{"compound": "clean Ru(0001) surface", "system": "C atom (in C3H9Si; bonded to 3 H and Si) of reacted SiMe3Cl (split into C3H9Si (on Ru) and Cl (on Ru)), 0.99 nm⁻² coverage", "method": "r2SCAN on r2SCAN+rVV10 geometries", "remark": "other products may be lower", "Bader charge of C (ground state) [e]": -0.69, "Bader charge of C (with the core hole, counting its charge) [e]": -1.38, "adsorbate's gain of Bader electrons with the core hole (which overstates the charge transfer)": 0.59}
{"compound": "amorphous HfO2 with 6.7 OH per nm²", "system": "C atom (in C5H9O2; bonded to 2 O and C) of reacted tBuCOOH (split into C5H9O2 (on Hf) and H (on O)), coverage 0.84 per nm²", "method": "r2SCAN on r2SCAN+rVV10 geometries", "remark": "one small patch, and a learned potential made the glass; other products may be lower; less sure, as electrons probably drifted into a level that the hole pulls down", "Bader charge of C (with the core hole, counting its charge) [e]": 0.45, "adsorbate's gain of Bader electrons with the core hole (which overstates the charge transfer)": 0.20}
{"compound": "surface of dried amorphous SiO2, with exposed Si atoms under strain and 1.4 free OH per square nanometre", "system": "C atom (bonded to O and 2 C; one of 2 alike) of intact adsorbed acetylacetone (enol), 0.69 nm⁻² coverage", "method": "r2SCAN on r2SCAN+rVV10 geometries", "remark": "one small patch, and a learned potential made the glass; the surface is metastable, as it has a lower form; at best metastable, as a reacted form is lower", "Bader charge of C (ground state) [e]": 0.69, "range of the initial-state C 1s shifts over the like atoms (highest less lowest) [eV]": 0.15}